{"compound": "GaP(001)-(2×2):H", "system": "reaction GaCH3(g) → GaCH3* (adsorption of a growth species), one H on each dimer, 1.18 nm² cell", "method": "HSE06-D3(BJ)//r2SCAN+rVV10", "remark": "not checked against measurements", "adsorption energy (negative if bound) [eV]": -0.95}
{"compound": "Re2C", "space_group": "No. 194", "method": "PBEsol + Boltzmann transport", "remark": "the same calculation in r2SCAN missed its lab check", "λ_a at 295 K, electron mean free path from (ρλ)_a/ρ_ph,a [nm]": 15.3, "λ_c at 295 K, electron mean free path from (ρλ)_c/ρ_ph,c [nm]": 16.6, "current-weighted average electronic mean free path in the a direction at 295 K [nm]": 15.7, "current-weighted average electronic mean free path in the c direction at 295 K [nm]": 17.5}
{"compound": "adsorbed acetylacetonato complex AlH2(acac) on Ir(111)", "system": "acac: acetylacetonate", "method": "rev-vdW-DF2", "remark": "a bond is so stretched that an adsorbate may be little more than its pieces", "change in zero-point energy upon adsorption [eV]": 0.04, "total net Bader charge summed over the adsorbate atoms [e]": 1.08, "adsorption-induced work function change at a coverage of one adsorbate per 1.03 nm² [eV]": -1.86, "highest-frequency harmonic mode of the adsorbate [cm-1]": 3120}
{"compound": "CH3CH2CHCH2 on Rh(111)", "method": "rev-vdW-DF2", "closest C(ads)–Rh(surf) contact [angstrom]": 2.12, "largest C-C bond length inside the adsorbate [angstrom]": 1.52}
{"compound": "hydroxylated (010) surface of β-Ga2O3 with terminal and bridging OH densities of 5.8 and 5.8 nm⁻² respectively", "system": "band of the O-H stretch of hydrogen-bonded OH bonded to two Ga (the 3rd highest in wavenumber of 4 such; 2 modes per cell), 1.4 nm² surface cell", "method": "r2SCAN+rVV10", "remark": "such values missed their lab check in r2SCAN+rVV10; noisy force constants; rough for a hydrogen-bonded group", "Morse-corrected vibrational frequency [cm-1]": 2997}
{"compound": "vacuum-separated HfO2 (101) slab containing 8 cation planes and constructed from the non-centrosymmetric orthorhombic structure (space group Pca2_1)", "system": "polar c axis, OH⁻ groups added to the positive face and H⁺ ions to the negative face, 1 of each per 36 Å² surface cell", "method": "r2SCAN+rVV10", "remark": "not checked against measurements", "interlayer spacing between cation layers 7 and 8 (numbered from the positively polarized surface) [angstrom]": 1.615}
{"compound": "WF6 on Si-terminated tetragonal WSi2(112)", "method": "optB88-vdW//rev-vdW-DF2", "remark": "the same calculation in rev-vdW-DF2 missed its lab check", "adsorbate binding energy (negative = attractive) [eV]": -1.13, "formation energy w.r.t. W(s) + HF(g) + H2(g) [eV]": -4.37}
{"compound": "SiH2(OH)⁻ + H dissociation channel of electron attachment to an isolated SiH3(OH) molecule", "method": "B2GP-PLYP-D3(BJ)//ωB97X-D3(BJ)", "remark": "not checked against measurements", "thermochemical threshold at 0 K [eV]": 2.81}
{"compound": "B adatom on Al(111)", "system": "2.0 B/nm², most stable site", "method": "BEEF-vdW on rescaled rev-vdW-DF2 geometries", "remark": "the same calculation in rev-vdW-DF2 missed its lab check on pure metals; a whole plane shifted sideways, so it may depend on the slab's size", "E_ad of B with μ_B = E(BH3) − (3/2) E(H2) (gas-phase molecules, negative if exothermic) [eV]": 0.52}
{"compound": "vapor-phase elimination of atomic F from CF4 to give CF3", "method": "B2GP-PLYP-D3(BJ)//ωB97X-D3(BJ)", "remark": "not checked against measurements", "bond dissociation energy (BDE) at 0 K [eV]": 5.43}
{"compound": "bare (010) surface of NiSi (space group Pnma, b < a and b < c)", "system": "Cl atom (bonded to Si, and to Ni of the surface; one of 2 alike) of intact adsorbed SiHCl3, coverage 0.89 × 10¹⁴ cm⁻²", "method": "r2SCAN ΔSCF on r2SCAN+rVV10 geometries", "remark": "its lab check passed, but had no case like this; the thin slab distorts; the surface is metastable, as it has a lower form; at best metastable, as a reacted form is lower", "Cl 2p3/2 binding energy (referenced to the Fermi level, calibrated to one measured line) [eV]": 198.54}
{"compound": "beta-silicon nitride", "space_group": "No. 176", "system": "hydrogen-hydrogen pair (H_i–H_i), charge -1, spin 1/2, about Cs symmetry, nucleus: H with 1 H at 0.74 Å, part of the defect, 2.84 Å from the atom with the most spin, mean of 2 alike", "method": "HSE", "remark": "this charge is never the stable one", "isotropic ¹H HFCC a_iso [MHz]": -0.31, "¹H dipolar hyperfine coupling T (A∥ = a_iso + 2T) [MHz]": 2.08, "spin density integrated over the atom's Voronoi cell [electrons]": 0.000}